Calculated properties

compound, theory, remark, 0 K dissociation energy [eV]
gas-phase dissociation SiMe2(nPr)⁺ → SiMe2 + nPr⁺ (rearranged), ωB97M-V//ωB97X-D3(BJ), not checked against measurements, 3.64
Cl⁺ elimination from HfFCl⁺ in vacuum to yield HfF, ωB97M-V//ωB97X-D3(BJ), not checked against measurements, 10.35
gas-phase dissociation AlMe(SiMe3)⁻ → Al(SiMe3) + CH3⁻, ωB97M-V//ωB97X-D3(BJ), not checked against measurements, 3.21
Cl⁺ elimination from ZrCl₂Br⁺ in vacuum to yield ZrClBr, ωB97M-V//ωB97X-D3(BJ), not checked against measurements, 10.40